Simulation summary

compound & space group & functional & reflectance at 450 nm [%] & reflectance at 550 nm [%] & reflectance at 633 nm [%] & reflectance at 650 nm [%] \\
\hline
orthorhombic Mg3Pt2Ga3 & Cmcm & r²SCAN & 55 & 71 & 73 & 74 \\